Compound	Method	Remark	Result
single Ir atom on suspended pristine single-layer 1H-WSe$_{2}$, 2% biaxial tension applied	r2SCAN+rVV10	this method missed its lab check; may not be converged	transition-state energy relative to the isolated atom, for passage through the sheet -2.23 eV; saddle-point energy for Ir permeation through the sheet, relative to bulk Ir 5.35 eV
isolated Ta atom on defective free-standing ML GaS (one V_S, upper face)	HSE06+rVV10 on r2SCAN+rVV10 geometries	the same calculation in r2SCAN+rVV10 missed its lab check; the top is a crossing of two electronic states	transition-state energy relative to the isolated atom, for passage through the sheet -2.17 eV; transition-state energy of through-layer migration, adatom on the pristine layer as reference 0.58 eV